Computed values

unsupported (001) nanosheet comprising 2 cationic layers of orthorhombic Pca21-ZrO$_{2}$, polar along c, unpassivated, lateral cell optimized, areas and face polarities as cut | LDA on r²SCAN+rVV10 geometries (remark: not checked against measurements) | energy of the crystal that it was cut from relative to the bulk monoclinic (P21/c) phase: 40.1 meV per cation
unsupported (001) nanosheet comprising 2 cationic layers of orthorhombic Pca21-Hf$_{0.5}$Zr$_{0.5}$O$_{2}$, polar along c, Hf and Zr ordered in alternate layers, positive face carrying 1 extra OH⁻ and negative face 1 extra H⁺ per 26 Å² | HSE06 on r²SCAN+rVV10 geometries (remark: not checked against measurements) | energy of the crystal that it was cut from relative to the bulk monoclinic (P21/c) phase: 67.1 meV per cation
a free-standing (111) film of 3 cation layers cut from polar orthorhombic (Pca21) HfO2, polar axis c, with 4 H2O taken up on each face per 45 Å² cell | PBEsol on r²SCAN+rVV10 geometries (remark: not checked against measurements) | energy of the crystal that it was cut from relative to the bulk monoclinic (P21/c) phase: 60.0 meV per cation